First-principles data

formula; space group; system; method; result
monoclinic ordered ZnSnSb1.5P0.5; C2; temperature: 600, bands: hse06, doping: 19; Boltzmann transport at a constant relaxation time (r2SCAN's bands fitted to HSE06's, with spin-orbit coupling); "S (p = 10¹⁹ cm⁻³, T = 600 K, constant τ) 266 μV/K; conductivity effective mass m*_c for 10¹⁹ cm⁻³ p-type doping at 600 K 0.30 m_0; hole Fermi-surface complexity factor (carrier density 10¹⁹ cm⁻³, T = 600 K) 1.5; maximum p-type power factor at 600 K (τ = 10 fs) 15.4 μW/(cm K²); maximum p-type power factor along the best axis at 600 K (τ = 10 fs) 17.9 μW/(cm K²); thermoelectric power factor (PF) anisotropy ratio, best/worst axis, with hole doping optimised for the best axis (T = 600 K) 1.7"
monoclinic Sc3Zr2N4; C2/m; (10-1) slab; r2SCAN; surface energy 1.93 J/m2
tetragonal Li2Ni2N; P4/mmm; -; r2SCAN; formation enthalpy -0.27 eV/atom
triclinic Hf15SiO32; P1; -; HSE06; calculated band gap including spin-orbit coupling 5.80 eV
tetragonal ScCu2; I4/mmm; (112) slab; r2SCAN; workfunction 3.05 eV
Cd2Co3O8; C2/m; -; r2SCAN; "shear elastic modulus 56 GPa; modulus of elasticity in tension 152 GPa"
orthorhombic Sr2Rh2Zn; Immm; -; r2SCAN; formation enthalpy -0.37 eV/atom
melilite-type K2CoV2O7; -; -; r2SCAN+U; "shear elastic modulus 19 GPa; modulus of elasticity in tension 49 GPa"